formula & symmetry & case & method & result & experiment \\
\hline
ScAsSeTe$_{2}$ & R$\bar{3}$m, rhombohedral & with the lattice vectors of ScSbSeTe$_{2}$ & r2SCAN+D3(BJ) & calculated smallest direct gap 0.692 eV & - \\
FeBiO$_{3}$ & P4mm, tetragonal & uniaxial strain ∥ [110]: +1.2% & DFT-HSE06 & total magnetic moment per atom 0.00 Bohr magnetons per atom & FeBiO3 (perovskite): saturation moment per atom 0.01 μB (in a saturating field, 5 K, weak ferromagnetism of canted antiferromagnet, epitaxial film, SQUID magnetometry) \\